First-principles data

Pd3Rb2S4 in #70 by AMSET (r²SCAN's bands fitted to HSE06's, with spin-orbit coupling) → p-type Seebeck coefficient S (10¹⁹ cm⁻³, 300 K, AMSET) 491 uV/K, p-type conductivity at p = 10¹⁹ cm⁻³ and 300 K (AMSET) 7 S/cm, hole mobility at p = 10¹⁹ cm⁻³ and 300 K (AMSET) 4 cm²/(V s), polar optical phonon (POP) fraction of intrinsic hole scattering at 300 K 99 %
Au3AgO6 in #1 by mBJ → calculated minimum direct gap minus fundamental gap with the modified Becke–Johnson potential 0.22 eV